Calculations on Mg2Au10AlGa (P-4m2) with PBEsol yield a reflectance (589 nm) of 67.47 %, a real part of the complex refractive index at 589 nm of 1.613, an extinction coefficient at 589 nm of 3.607, a real part of the complex refractive index at 193 nm of 1.312 and an extinction coefficient at 193 nm of 1.518.
With OFR2, we obtain for ordered In0.75Ga0.25Lu (P4/mmm) a reflectance (589 nm) of 53.57 %, a real part of the complex refractive index at 589 nm of 3.215, an extinction coefficient at 589 nm of 3.151, a real part of the complex refractive index at 193 nm of 1.151 and an extinction coefficient at 193 nm of 2.197.
Calculations on Nb4GaC2P (P-6m2) (at 4.5 GPa) with r2SCAN yield a reflectance (589 nm) of 48.21 %, a real part of the complex refractive index at 589 nm of 3.621, an extinction coefficient at 589 nm of 2.571, a real part of the complex refractive index at 193 nm of 2.311 and an extinction coefficient at 193 nm of 2.275.
With PBEsol, we obtain for Y2FeC (Immm) (spins ferromagnetic) a reflectance (589 nm) of 43.92 %, a real part of the complex refractive index at 589 nm of 2.038, an extinction coefficient at 589 nm of 2.304, a real part of the complex refractive index at 193 nm of 1.469 and an extinction coefficient at 193 nm of 1.416.
With r2SCAN, we obtain for La2CuO4 (Cmce) a reflectance (589 nm) of 6.078 %, a real part of the complex refractive index at 589 nm of 1.597, an extinction coefficient at 589 nm of 0.238, a real part of the complex refractive index at 193 nm of 2.560 and an extinction coefficient at 193 nm of 1.002.
Calculations on Rb2TeO2F4 (I4/m) (-2.25% uniaxial strain along [100], other dimensions held) with r2SCAN yield a reflectance (589 nm) of 4.667 %, a real part of the complex refractive index at 589 nm of 1.551, an extinction coefficient at 589 nm of 0.000, a real part of the complex refractive index at 193 nm of 1.892 and an extinction coefficient at 193 nm of 0.124.
Calculations on Cu2GeS3 (Cm) (Imm2 order) with PBEsol (remark: doubtful: it relaxed to a cell whose proportions differ from the given one's by over 8%) yield a reflectance (589 nm) of 27.97 %, a real part of the complex refractive index at 589 nm of 2.933, an extinction coefficient at 589 nm of 0.906, a real part of the complex refractive index at 193 nm of 2.160 and an extinction coefficient at 193 nm of 1.654.
With r2SCAN, we obtain for MgPdAu6 (I4/mmm) (-2.4% biaxial strain in the (001) plane) a reflectance (589 nm) of 64.21 %, an extinction coefficient at 589 nm of 3.355 and an extinction coefficient at 193 nm of 1.515.
Calculations on Ag2CuSiO4 (I-4) with BEEF-vdW yield a reflectance (589 nm) of 8.495 %, a real part of the complex refractive index at 589 nm of 1.651, an extinction coefficient at 589 nm of 0.435, a real part of the complex refractive index at 193 nm of 2.098 and an extinction coefficient at 193 nm of 0.615.
With MS-B86bl, we obtain for BaRhRuSn2 (P4/nmm) a reflectance (589 nm) of 57.59 %, an extinction coefficient at 589 nm of 3.211, a real part of the complex refractive index at 193 nm of 1.845 and an extinction coefficient at 193 nm of 1.641.
With r2SCAN, we obtain for CaLi4P2 (Cmmm) a reflectance (589 nm) of 32.22 %, a real part of the complex refractive index at 589 nm of 2.248, an extinction coefficient at 589 nm of 1.648, a real part of the complex refractive index at 193 nm of 1.506 and an extinction coefficient at 193 nm of 1.612.
Calculations on Hf7Ru (I4/mmm) with rSCAN yield a reflectance (589 nm) of 57.59 %, a real part of the complex refractive index at 589 nm of 2.899, an extinction coefficient at 589 nm of 3.484, a real part of the complex refractive index at 193 nm of 1.427 and an extinction coefficient at 193 nm of 2.243.
Calculations on MnB4 (Pnnm) with r2SCAN yield a reflectance (589 nm) of 39.90 %, a real part of the complex refractive index at 589 nm of 3.863, a real part of the complex refractive index at 193 nm of 2.094 and an extinction coefficient at 193 nm of 1.923.
Calculations on CeAu2Ga2 (I4/mmm) with PBEsol yield a reflectance (589 nm) of 59.43 %, a real part of the complex refractive index at 589 nm of 1.700, an extinction coefficient at 589 nm of 3.077, a real part of the complex refractive index at 193 nm of 1.096 and an extinction coefficient at 193 nm of 2.120.
Calculations on ordered Au2Te0.5Se2.5 (I4/m) with r2SCAN (remark: doubtful) yield a reflectance (589 nm) of 76.98 %, an extinction coefficient at 589 nm of 4.913 and a real part of the complex refractive index at 193 nm of 0.788.
With PBEsol, we obtain for Ru6CoCu (Pm-3) a reflectance (589 nm) of 69.52 %, a real part of the complex refractive index at 589 nm of 2.663, a real part of the complex refractive index at 193 nm of 0.800 and an extinction coefficient at 193 nm of 2.373.
With rev-vdW-DF2, we obtain for TiS5 (Cmcm) a reflectance (589 nm) of 45.26 %, a real part of the complex refractive index at 589 nm of 3.474, an extinction coefficient at 589 nm of 2.317, a real part of the complex refractive index at 193 nm of 1.259 and an extinction coefficient at 193 nm of 1.496.
Calculations on V4GaSi (P4/mmm) with PBEsol yield a reflectance (589 nm) of 51.72 %, a real part of the complex refractive index at 589 nm of 3.878, an extinction coefficient at 589 nm of 2.887, a real part of the complex refractive index at 193 nm of 1.918 and an extinction coefficient at 193 nm of 2.079.
Calculations on MgHg5SeTe5 (P3m1) (-1.5% uniaxial strain along [1-100]) with r2SCAN (remark: doubtful: the k-mesh, or the interpolation on it, may be too coarse) yield a reflectance (589 nm) of 36.96 %, a real part of the complex refractive index at 589 nm of 3.431 and an extinction coefficient at 589 nm of 1.462.
With PBEsol, we obtain for MoAg2Co (Cmcm) a reflectance (589 nm) of 59.32 %, a real part of the complex refractive index at 589 nm of 3.517, an extinction coefficient at 589 nm of 3.766, a real part of the complex refractive index at 193 nm of 1.147 and an extinction coefficient at 193 nm of 1.906.
With BEEF-vdW, we obtain for Sc4FePd (P4/mmm) a reflectance (589 nm) of 48.18 %, a real part of the complex refractive index at 589 nm of 2.592, an extinction coefficient at 589 nm of 2.666, a real part of the complex refractive index at 193 nm of 0.662 and an extinction coefficient at 193 nm of 1.841.
With r2SCAN, we obtain for Ta2Mn3Co (R-3m) a reflectance (589 nm) of 60.49 %, a real part of the complex refractive index at 589 nm of 3.561, an extinction coefficient at 589 nm of 3.905, a real part of the complex refractive index at 193 nm of 1.295 and an extinction coefficient at 193 nm of 2.494.
With PBEsol, we obtain for ordered Ga1.5Al0.5NSb (Pm) a reflectance (589 nm) of 49.21 %, a real part of the complex refractive index at 589 nm of 2.512, an extinction coefficient at 589 nm of 2.729, a real part of the complex refractive index at 193 nm of 1.157 and an extinction coefficient at 193 nm of 2.060.
Calculations on Hf3Ta2WN6 (P3m1) with PBEsol (remark: doubtful: two programs disagree under PBEsol) yield a reflectance (589 nm) of 41.78 %, an extinction coefficient at 589 nm of 2.151 and an extinction coefficient at 193 nm of 1.730.
Calculations on La5As4Bi (I4/mmm) with r2SCAN yield a reflectance (589 nm) of 33.21 %, a real part of the complex refractive index at 589 nm of 3.175, an extinction coefficient at 589 nm of 1.259, a real part of the complex refractive index at 193 nm of 1.392 and an extinction coefficient at 193 nm of 2.360.
With PBEsol, we obtain for LaCuO3 (R-3c) (-1% uniaxial strain along [11-20]) a reflectance (589 nm) of 43.27 %, a real part of the complex refractive index at 589 nm of 1.383, an extinction coefficient at 589 nm of 2.018, a real part of the complex refractive index at 193 nm of 2.004 and an extinction coefficient at 193 nm of 0.725.
Calculations on Ti2Si2MoC5 (P3m1) with r2SCAN yield a reflectance (589 nm) of 35.54 %, a real part of the complex refractive index at 589 nm of 3.415, an extinction coefficient at 589 nm of 1.304, a real part of the complex refractive index at 193 nm of 2.073 and an extinction coefficient at 193 nm of 1.637.
With MS-B86bl, we obtain for Co3Pt2PdNi2 (Pmmm) a reflectance (589 nm) of 69.07 %, a real part of the complex refractive index at 589 nm of 2.634, an extinction coefficient at 589 nm of 4.567, a real part of the complex refractive index at 193 nm of 1.211 and an extinction coefficient at 193 nm of 1.633.
Calculations on Pd2In3 (P-3m1) (+1.2% biaxial strain in the (0001) plane) with PBEsol yield a reflectance (589 nm) of 58.90 %, a real part of the complex refractive index at 589 nm of 2.890, an extinction coefficient at 589 nm of 3.604, a real part of the complex refractive index at 193 nm of 1.248 and an extinction coefficient at 193 nm of 1.906.
Calculations on In2GaTe2S (P4mm) (at 4 GPa) with r2SCAN+D3(BJ) yield a reflectance (589 nm) of 36.86 %, a real part of the complex refractive index at 589 nm of 2.899, an extinction coefficient at 589 nm of 1.779, a real part of the complex refractive index at 193 nm of 1.324 and an extinction coefficient at 193 nm of 2.311.
Calculations on TaTiCo6 (I4mm) with PBEsol (remark: doubtful) yield a reflectance (589 nm) of 62.48 %, a real part of the complex refractive index at 589 nm of 4.670, an extinction coefficient at 589 nm of 4.201, a real part of the complex refractive index at 193 nm of 0.982 and an extinction coefficient at 193 nm of 2.409.
Calculations on MgLa2CrO6 (R-3) (+0.8% biaxial strain in the (0001) plane) with PBEsol yield a reflectance (589 nm) of 18.95 %, a real part of the complex refractive index at 589 nm of 2.530, an extinction coefficient at 589 nm of 0.161, a real part of the complex refractive index at 193 nm of 2.113 and an extinction coefficient at 193 nm of 1.145.